{"compound": "an extra W atom in fluorosilicate glass (SiOF) with 7% F", "system": "charge +1, mean over cells", "method": "DFT (r2SCAN)", "remark": "the glass is a bond-switching model", "Bader net charge qB of W at the initial site of the migration path [e]": 1.44, "total magnetization at the starting point of the migration path [Bohr magnetons]": 3, "distance from W to its nearest atom at the start of migration [angstrom]": 1.87, "initial-state strain energy of the glass matrix for migration [eV]": 7.05}